Computed values

CaMgC [P4/nmm]; r2SCAN; ΔEf: 0.19 eV/atom
RbYTe2 [P6_3/mmc, No. 194]; r2SCAN; ΔEf: -1.66 eV/atom
orthorhombic GdTiO3; PBE; ΔEf: -3.19 eV/atom
germanium ditelluride [Pc, No. 7]; r²SCAN+D4; ΔEf: 0.05 eV/atom